Calculated properties

compound; symmetry; functional; result
TiO2-II; Pbcn; the study of doping limits (r2SCAN, against HSE06's band edges); "VBM-referenced Fermi energy at the hole-doping limit 1.58 eV; CBM energy minus n-type Fermi-level pinning energy -0.19 eV; doping limit (lesser of n-type and p-type) -0.19 eV"
Ca-Mg-Ag compound Ca₃Mg₇Ag₄; C2/m; r²SCAN; formation energy from the elements -0.20 eV atom⁻¹